Formula, Symmetry, System, Functional, Calculated maximum bandgap in the neighbourhood of the Fermi energy [eV], Calculated highest occupied to lowest unoccupied eigenvalue gap [eV]
fergusonite LuO4Ta, "C2/c, monoclinic", "P_{O} (4-fold site), with 12.5% phosphorus", PBEsol, 0.443, 0.000
rhombohedral potassium barium thallium iodide KBa2TlI6, "R3, rhombohedral", -, HSE06, 4.753, 4.753